Formula; Symmetry; Functional; Result
Ni6Cu3Al; P21/m; r²SCAN; "nearest neighbours (Ni–Ni) 2.41 Å; nearest neighbours (Ni–Al) 2.42 Å; nearest neighbours (Ni–Cu) 2.46 Å"
MoFe2Pt; I-4m2; r²SCAN; "nearest neighbours (Fe–Pt) 2.64 Å; nearest neighbours (Mo–Fe) 2.64 Å"